Calculated properties

r²SCAN+rVV10 run on rock-salt PbSe [Fm-3m], Cd on Pb's site finished: net atomic charge of Cd from Bader analysis, defect charge state 0 = 0.89 e